Computed values

Q: What does r²SCAN give for Nd2Mo4O15 in P-1?
A: The mean Bader charge (Nd) is 2.36 e, the mean Bader charge (Mo) is 2.77 e and the mean Bader charge (O) is -1.05 e.